DFT results

crystal  space group  case  method  result
HfZr$_5$N$_6$  P$\bar{6}$m2, No. 187  -  GGA-PBEsol  lowest optical phonon at the zone centre (negative if imaginary) 76.77 cm⁻¹; resistivity from phonons at 300 K (in the basal plane) 29.75 μΩ cm; resistivity from phonons at 300 K (along c) 7.573 μΩ cm; electron-phonon coupling constant λ 0.348; electrons' mean free path at 300 K 9.538 nm
SrNiF$_6$  R$\bar{3}$m, No. 166  -1.5% (11$\bar{2}$0) biaxial strain  GGA-PBEsol  lowest optical phonon at the zone centre (negative if imaginary) -45.77 cm⁻¹; mean electronic relative permittivity 3.388; long-wavelength refractive index (mean over directions) 1.841
calcium nitride  P$\bar{3}$m1, No. 164  -1.2% (10$\bar{1}$0) biaxial strain  r²SCAN  lowest optical phonon at the zone centre (negative if imaginary) 122.1 cm⁻¹
RuGa$_2$Al$_6$  P$\bar{6}$2m, No. 189  -  r²SCAN  lowest optical phonon at the zone centre (negative if imaginary) 94.85 cm⁻¹